Sn(NMe2)4 adsorbed on fluorinated monoclinic HfO2(-111), with 18.3 F per nm², molecular adsorption, coverage 0.76 nm⁻² by r2SCAN+rVV10 (remark: the surface is metastable, as it has a lower form; a bond of the surface opens) => total Bader charge summed over the adsorbate atoms, net of nuclear charge 0.35 e, adsorbate-induced shift of the vacuum level -2.65 eV
atomic N adsorbed on the clean In₀.₅Ga₀.₅As(110) surface, adsorbate density 0.69 nm^-2 by r2SCAN+rVV10 (remark: the alloy is an ordered stand-in; a bond of the surface opens) => total Bader charge summed over the adsorbate atoms, net of nuclear charge -1.46 e, adsorbate-induced shift of the vacuum level -0.03 eV, adsorbate magnetic moment, Hirshfeld spin analysis, magnitude 0.19 Bohr magnetons